Computed values

formula	symmetry	method	result	observed
ferroelectric orthorhombic HfO2	-	r2SCAN meta-GGA	unit cell dimension a 5.247 Å; cell length b 5.030 Å; unit-cell edge length c 5.059 Å; volumetric mass density 10.47 g/cm^3; ⟨dNN⟩ 2.060 Å	HfO2 (phase not stated): density 10.2 g/cm³
Li2SiF6	No. 162	r2SCAN meta-GGA	electron effective mass 0.69 m₀	-